Calculated properties

1. YInTe$_2$Cl$_2$ (space group Pc): DFT (LDA) calculated smallest direct gap 1.514 eV
2. BaCdPF (space group P4/nmm), (100)-oriented surface, film thickness 4.3 Å: DFT-PBEsol calculated smallest direct gap 0.937 eV